DFT results

We ran DFT-PBE on the (010) facet of calcium diantimonide (space group No. 11) (8.6 Å film) and found that its average DOS within approximately ±0.2 eV of the Fermi level is 0.488 states/eV per atom. When a (001) film of titanium(IV) carbide (about 11 Å thick, with Nb for the outermost Ti) is calculated with vdW-DF2, the average DOS within approximately ±0.2 eV of the Fermi level is 0.244 states/eV per atom. We ran DFT-PBE on the (110) facet of Pd2CoMn (space group No. 47) (8.9 Å film) and found that its average DOS within approximately ±0.2 eV of the Fermi level is 0.996 states/eV per atom, its electron spin polarization in an energy window around E_F is -65.79 % and its maximum atom-resolved spin moment is 3.966 μB. We ran DFT (LDA) on the (11-20) facet of ordered Hf0.5Zr0.5 (space group No. 187) (12.9 Å film) (remark: doubtful) and found that its average DOS within approximately ±0.2 eV of the Fermi level is 0.954 states/eV per atom.